Simulation summary

Within a collision-limit estimate on r²SCAN-D4//PBE0-D3(BJ), the gas-phase reaction [GaI3]2 → 2 GaI3 (remark: not checked against measurements) is found to have an upper bound on log10(k∞/s⁻¹) at 200 °C of 11.2 and an upper bound on log10(k∞/s⁻¹) at 300 °C of 12.6.
Within a collision-limit estimate on PBE0-D3(BJ), the gas-phase reaction ZnH(OH) → Zn(OH) + H (remark: not checked against measurements) is found to have an upper bound on log10(k∞/s⁻¹) at 200 °C of -19.3, an upper bound on log10(k∞/s⁻¹) at 300 °C of -13.1 and an upper bound on log10(k∞/s⁻¹) at 400 °C of -8.7.
the gas-phase reaction GaCl2(NEtMe) → GaCl2 + NEtMe was studied in a collision-limit estimate on ωB97M-V//PBE0-D3(BJ) (remark: not checked against measurements), where its upper bound on log10(k∞/s⁻¹) at 200 °C equals -14.0, its upper bound on log10(k∞/s⁻¹) at 300 °C equals -8.1 and its upper bound on log10(k∞/s⁻¹) at 400 °C equals -4.0.
Within a collision-limit estimate on CCSD(T)//PBE0-D3(BJ), the gas-phase reaction Rh(allyl)(chd) → Rh(chd) + allyl (chd: 1,3-cyclohexadiene) (remark: not checked against measurements; a structure keeps a stray imaginary mode; the program warned about an electronic state) is found to have an upper bound on log10(k∞/s⁻¹) at 200 °C of -19.9, an upper bound on log10(k∞/s⁻¹) at 300 °C of -12.9 and an upper bound on log10(k∞/s⁻¹) at 400 °C of -8.0.
the gas-phase reaction Al(NH2)2(NMe2) → Al(NH2)2 + NMe2 was studied in a collision-limit estimate on ωB97M(2)//PBE0-D3(BJ) (remark: not checked against measurements), where its upper bound on log10(k∞/s⁻¹) at 200 °C equals -23.6, its upper bound on log10(k∞/s⁻¹) at 300 °C equals -16.2 and its upper bound on log10(k∞/s⁻¹) at 400 °C equals -10.9.
the gas-phase reaction [InH2(OH)]2 → 2 InH2(OH) was studied in a collision-limit estimate on PBE0-D3(BJ) (remark: not checked against measurements), where its upper bound on log10(k∞/s⁻¹) at 200 °C equals -2.6, its upper bound on log10(k∞/s⁻¹) at 300 °C equals 1.1 and its upper bound on log10(k∞/s⁻¹) at 400 °C equals 3.7.
the gas-phase reaction ReO3(NEtMe) → ReO3 + NEtMe was studied in a collision-limit estimate on ωB97M(2)//PBE0-D3(BJ) (remark: not checked against measurements), where its upper bound on log10(k∞/s⁻¹) at 200 °C equals -20.3, its upper bound on log10(k∞/s⁻¹) at 300 °C equals -13.4 and its upper bound on log10(k∞/s⁻¹) at 400 °C equals -8.5.
the gas-phase reaction NbCl5(thf) → NbCl5 + THF (thf: tetrahydrofuran) was studied in a collision-limit estimate on ωB97M-V//PBE0-D3(BJ) (remark: not checked against measurements), where its upper bound on log10(k∞/s⁻¹) at 200 °C equals 8.3, its upper bound on log10(k∞/s⁻¹) at 300 °C equals 10.1 and its upper bound on log10(k∞/s⁻¹) at 400 °C equals 11.3.
Within a collision-limit estimate on ωB97M(2)//PBE0-D3(BJ), the gas-phase reaction Al(allyl)Cl2 → AlCl2 + allyl (remark: not checked against measurements) is found to have an upper bound on log10(k∞/s⁻¹) at 200 °C of -12.6, an upper bound on log10(k∞/s⁻¹) at 300 °C of -7.1 and an upper bound on log10(k∞/s⁻¹) at 400 °C of -3.3.
Within a collision-limit estimate on CCSD(T)//PBE0-D3(BJ), the gas-phase reaction GaH2(OEt) → GaH2 + OEt (remark: not checked against measurements) is found to have an upper bound on log10(k∞/s⁻¹) at 200 °C of -26.0, an upper bound on log10(k∞/s⁻¹) at 300 °C of -18.3 and an upper bound on log10(k∞/s⁻¹) at 400 °C of -12.8.
the gas-phase reaction Nb(NtBu)Me3 → Nb(NtBu)Me2 + Me was studied in a collision-limit estimate on ωB97M-V//PBE0-D3(BJ) (remark: not checked against measurements), where its upper bound on log10(k∞/s⁻¹) at 200 °C equals -15.1, its upper bound on log10(k∞/s⁻¹) at 300 °C equals -9.2 and its upper bound on log10(k∞/s⁻¹) at 400 °C equals -5.1.
the gas-phase reaction GaCl2(hfac) → GaCl2 + hfac (hfac: hexafluoroacetylacetonato) was studied in a collision-limit estimate on PBE0-D3(BJ) (remark: not checked against measurements), where its upper bound on log10(k∞/s⁻¹) at 200 °C equals -24.8, its upper bound on log10(k∞/s⁻¹) at 300 °C equals -16.8 and its upper bound on log10(k∞/s⁻¹) at 400 °C equals -11.1.
Within a collision-limit estimate on r²SCAN-D4//PBE0-D3(BJ), the gas-phase reaction InHEt2 → InHEt + Et (remark: not checked against measurements) is found to have an upper bound on log10(k∞/s⁻¹) at 200 °C of -3.9, an upper bound on log10(k∞/s⁻¹) at 300 °C of 0.3 and an upper bound on log10(k∞/s⁻¹) at 400 °C of 3.2.
Within a collision-limit estimate on r²SCAN-D4//PBE0-D3(BJ), the gas-phase reaction TiCl(OMe)3 → Ti(OMe)3 + Cl (remark: not checked against measurements) is found to have an upper bound on log10(k∞/s⁻¹) at 200 °C of -30.1, an upper bound on log10(k∞/s⁻¹) at 300 °C of -21.6 and an upper bound on log10(k∞/s⁻¹) at 400 °C of -15.6.
the gas-phase reaction BiH2(SiMe3) → BiH2 + SiMe3 was studied in a collision-limit estimate on CCSD(T)//PBE0-D3(BJ) (remark: not checked against measurements), where its upper bound on log10(k∞/s⁻¹) at 200 °C equals -7.5, its upper bound on log10(k∞/s⁻¹) at 300 °C equals -3.1 and its upper bound on log10(k∞/s⁻¹) at 400 °C equals 0.0.
Within a collision-limit estimate on r²SCAN-D4//PBE0-D3(BJ), the gas-phase reaction IrCp(cod) → Ir(cod) + Cp (cod: 1,5-cyclooctadiene) (remark: not checked against measurements) is found to have an upper bound on log10(k∞/s⁻¹) at 200 °C of -29.1, an upper bound on log10(k∞/s⁻¹) at 300 °C of -20.4 and an upper bound on log10(k∞/s⁻¹) at 400 °C of -14.3.
the gas-phase reaction BH2(iPr) → BH2 + iPr was studied in a collision-limit estimate on CCSD(T)//PBE0-D3(BJ) (remark: not checked against measurements), where its upper bound on log10(k∞/s⁻¹) at 200 °C equals -26.0, its upper bound on log10(k∞/s⁻¹) at 300 °C equals -18.2 and its upper bound on log10(k∞/s⁻¹) at 400 °C equals -12.7.
the gas-phase reaction Ti(CH2Ph)Cl3 → TiCl3 + CH2Ph was studied in a collision-limit estimate on PBE0-D3(BJ) (remark: not checked against measurements), where its upper bound on log10(k∞/s⁻¹) at 200 °C equals 0.3, its upper bound on log10(k∞/s⁻¹) at 300 °C equals 3.6 and its upper bound on log10(k∞/s⁻¹) at 400 °C equals 6.0.
Within a collision-limit estimate on PBE0-D3(BJ), the gas-phase reaction SeHBr → SeH + Br (remark: not checked against measurements) is found to have an upper bound on log10(k∞/s⁻¹) at 200 °C of -8.2, an upper bound on log10(k∞/s⁻¹) at 300 °C of -4.1 and an upper bound on log10(k∞/s⁻¹) at 400 °C of -1.2.
Within a collision-limit estimate on ωB97M-V//PBE0-D3(BJ), the gas-phase reaction GeCl3(NMe2) → GeCl3 + NMe2 (remark: not checked against measurements) is found to have an upper bound on log10(k∞/s⁻¹) at 200 °C of -13.1, an upper bound on log10(k∞/s⁻¹) at 300 °C of -7.4 and an upper bound on log10(k∞/s⁻¹) at 400 °C of -3.4.
Within a collision-limit estimate on PBE0-D3(BJ), the gas-phase reaction MoO2Cl2(OMe2) → MoO2Cl2 + Me2O (remark: not checked against measurements; at the collision or kT/h limit) is found to have an upper bound on log10(k∞/s⁻¹) at 200 °C of 13.0.
the gas-phase reaction WOCl4(OMe2) → WOCl4 + Me2O was studied in a collision-limit estimate on ωB97M-V//PBE0-D3(BJ) (remark: not checked against measurements), where its upper bound on log10(k∞/s⁻¹) at 200 °C equals 10.3, its upper bound on log10(k∞/s⁻¹) at 300 °C equals 11.6 and its upper bound on log10(k∞/s⁻¹) at 400 °C equals 12.5.
Within a collision-limit estimate on CCSD(T)//PBE0-D3(BJ), the gas-phase reaction MgCp(NCO) → MgCp + NCO (remark: not checked against measurements) is found to have an upper bound on log10(k∞/s⁻¹) at 200 °C of -34.0, an upper bound on log10(k∞/s⁻¹) at 300 °C of -24.9 and an upper bound on log10(k∞/s⁻¹) at 400 °C of -18.4.
the gas-phase reaction SbH2(SiMe3) → SbH2 + SiMe3 was studied in a collision-limit estimate on r²SCAN-D4//PBE0-D3(BJ) (remark: not checked against measurements), where its upper bound on log10(k∞/s⁻¹) at 200 °C equals -8.4, its upper bound on log10(k∞/s⁻¹) at 300 °C equals -3.8 and its upper bound on log10(k∞/s⁻¹) at 400 °C equals -0.7.